The band of the O-H stretch of weakly hydrogen-bonded OH bonded to Si (one mode per cell) at the reacting site after the step O-H* + SiMe3(NC4H8) → O-SiMe2(NC4H8)* + CH4 on α-cristobalite SiO2(101) with 4.9 single silanols per nm² (1.6 nm² cell) was studied in DFT (PBEsol) (remark: the product may have lower forms), where its mean length of the stretching bonds equals 0.981 Å.